crystal	case	method	remark	log10 k_f(200 °C) in s⁻¹	log10 k_f(300 °C) in s⁻¹	log10 k_f(400 °C) in s⁻¹
the reaction Mo(N(CH3)2)4* → Mo(CH3NCH2)(N(CH3)2)3* + H* on Mo(110) precovered with 11.4 H per nm²	1.75 nm² cell	harmonic transition-state theory on RPBE//rev-vdW-DF2	may be too fast, as any rise to the separated fragments isn't counted; the reactant is unbound in this method, so this means little	4.3	5.6	6.6